Computed values

| crystal | functional | remark | result |
|---|---|---|---|
| amorphous Ge27S50Te23 | r2SCAN with HSE06's shift | a learned potential made the glass; this method failed a lab check: Tauc gap, between like materials | calculated Tauc optical gap 1.32 eV |
| amorphous Si63Mg37 oxide | r2SCAN with HSE06's shift | a learned potential made the glass | calculated Tauc optical gap 6.15 eV; RI at 633 nm 1.555 |
| ZrO$_2$-TiO$_2$-Bi$_2$O$_3$ glass (molar ratio 51.3:46.2:2.6) | r2SCAN with HSE06's shift | a learned potential made the glass | calculated Tauc optical gap 4.11 eV; RI at 633 nm 2.336 |
| S$_{63}$Ge$_{37}$ glass | r2SCAN with HSE06's shift | a learned potential made the glass; this method failed a lab check: Tauc gap, between like materials | calculated Tauc optical gap 2.31 eV |
| amorphous Si64B20Al16 oxide | r2SCAN with HSE06's shift | a learned potential made the glass | calculated Tauc optical gap 7.19 eV; RI at 633 nm 1.490 |
| HfO$_2$-TiO$_2$ glass (45 mol% TiO$_2$, balance HfO$_2$) | r2SCAN with HSE06's shift | a learned potential made the glass | calculated Tauc optical gap 4.24 eV; RI at 633 nm 2.229 |
| amorphous Si50Ca29B21 oxynitride with 13% N | r2SCAN with HSE06's shift | a learned potential made the glass | calculated Tauc optical gap 5.77 eV; RI at 633 nm 1.636 |
| Si$_{0.51}$Ca$_{0.49}$O$_{0.63}$N$_{0.58}$ glass | r2SCAN with HSE06's shift | a learned potential made the glass | calculated Tauc optical gap 4.59 eV; RI at 633 nm 1.874 |